Computed values

With r²SCAN, we obtain for an O atom (bonded to 3 In and 1 Zn; 3.33 Å from the defect) at an O vacancy (charge +2; the missing O was bonded to 2 In and 1 Zn; nearest metals In at 2.2 Å, Zn at 2.5 Å, Ga at 2.9 Å, In at 3.4 Å and Zn at 3.5 Å) in amorphous InGaZnO4 (cooled at 3 K/ps) (remark: such values missed their lab check; a learned potential made the glass) a ¹⁷O quadrupolar coupling constant C_Q of -3.03 MHz and an asymmetry ηQ of the quadrupole coupling tensor of 0.31. Calculations on an O atom (bonded to 2 In, 1 Ga and 1 Zn at 1.87 to 2.48 Å) in amorphous In-Ga-Zn oxide (In:Ga:Zn = 1:2:1) (defect-free, quenched sample 4) with r2SCAN with semicore states (remark: such values missed their lab check; a learned potential made the glass; the sign means little, as η is near 1) yield a ¹⁷O quadrupolar coupling constant C_Q of 2.75 MHz. Calculations on an O atom (bonded to 1 In and 3 Zn at 1.97 to 2.08 Å) in In-Zn-O in the amorphous phase (In:Zn at. ratio 1:3) (defect-free quenched configuration #4) with r²SCAN (remark: such values missed their lab check; a learned potential made the glass) yield a ¹⁷O quadrupolar coupling constant C_Q of -2.13 MHz and an asymmetry ηQ of the quadrupole coupling tensor of 0.88. Calculations on an O atom (bonded to 4 In; 3.43 Å from the defect) at an O vacancy (charge +2; the missing O was bonded to 3 In and 1 Ga; nearest metals Ga at 1.9 Å, In at 2.3 Å, In at 2.5 Å, In at 2.5 Å and In at 3.4 Å) in In-Ga-O in the amorphous phase (In:Ga at. ratio 3:1) with LAK on r2SCAN geometries (remark: such values missed their lab check; a learned potential made the glass; includes a lasting rearrangement of the glass) yield a ¹⁷O quadrupolar coupling constant C_Q of 2.66 MHz. Calculations on an O atom (bonded to 2 Ga and 1 Zn; 3.92 Å from the defect) at interstitial H (charge +1; as a hydroxyl; nearest metals Ga at 2.4 Å, Zn at 2.5 Å, Ga at 2.7 Å, Ga at 2.8 Å and Zn at 2.8 Å) in Ga-Zn-O in the amorphous phase (Ga:Zn at. ratio 2:1) with LAK on r2SCAN geometries (remark: such values missed their lab check; a learned potential made the glass) yield a ¹⁷O quadrupolar coupling constant C_Q of 3.49 MHz. With HSE06 on r2SCAN geometries, we obtain for an O atom (bonded to 3 Ga at 1.83 to 1.91 Å) in amorphous Ga2O3 (defect-free, quenched sample 1) (remark: such values missed their lab check; a learned potential made the glass) a ¹⁷O quadrupolar coupling constant C_Q of 6.23 MHz. With HSE06 on r2SCAN geometries, we obtain for an O atom (bonded to 2 In and 2 Zn at 1.94 to 2.17 Å) in amorphous In-Ga-Zn-O (In:Ga:Zn = 4:2:3) (defect-free quenched configuration #2) (remark: such values missed their lab check; a learned potential made the glass) a ¹⁷O quadrupolar coupling constant C_Q of 3.85 MHz. Calculations on an O atom (bonded to 3 In; to 4 In without the defect; 3.33 Å from the defect) at an O vacancy holding one H (charge +1; as H on metal; the missing O was bonded to 4 In; nearest metals In at 2.0 Å, In at 2.3 Å, In at 2.6 Å, In at 2.6 Å and In at 3.5 Å) in amorphous In-Ga-Zn-O (In:Ga:Zn = 4:1:1) with r²SCAN (remark: such values missed their lab check; a learned potential made the glass) yield a ¹⁷O quadrupolar coupling constant C_Q of -1.66 MHz and an asymmetry ηQ of the quadrupole coupling tensor of 0.60. Calculations on an O atom (bonded to 2 In and 1 Zn at 1.91 to 2.09 Å) in amorphous In-Ga-Zn oxide (In:Ga:Zn = 2:2:1) (defect-free, quenched sample 4) with HSE06 on r2SCAN geometries (remark: such values missed their lab check; a learned potential made the glass) yield a ¹⁷O quadrupolar coupling constant C_Q of 6.14 MHz. With r2SCAN with semicore states, we obtain for an O atom (bonded to 3 In at 2.10 to 2.19 Å) in non-crystalline In2O3 (defect-free quenched configuration #4) (remark: such values missed their lab check; a learned potential made the glass) a ¹⁷O quadrupolar coupling constant C_Q of 4.60 MHz. With r²SCAN, we obtain for an O atom (bonded to 2 In and 1 Ga; 3.87 Å from the defect) at an O vacancy (charge +2; the missing O was bonded to 1 In and 2 Ga; nearest metals In at 1.9 Å, Ga at 2.0 Å, Ga at 2.1 Å, In at 3.3 Å and In at 3.4 Å) in In-Ga-O in the amorphous phase (In:Ga at. ratio 1:2) (remark: such values missed their lab check; a learned potential made the glass; includes a lasting rearrangement of the glass) a ¹⁷O quadrupolar coupling constant C_Q of 5.07 MHz and an asymmetry ηQ of the quadrupole coupling tensor of 0.69. With LAK on r2SCAN geometries, we obtain for an O atom (bonded to 4 Zn; 3.60 Å from the defect) at an O vacancy holding two H (charge +2; as one H on metal and a hydroxyl; the missing O was bonded to 1 In and 3 Zn; nearest metals Zn at 1.9 Å, Zn at 2.2 Å, In at 2.3 Å, Zn at 2.8 Å and Zn at 3.1 Å) in In-Zn-O in the amorphous phase (In:Zn at. ratio 1:5) (remark: such values missed their lab check; a learned potential made the glass) a ¹⁷O quadrupolar coupling constant C_Q of 3.06 MHz.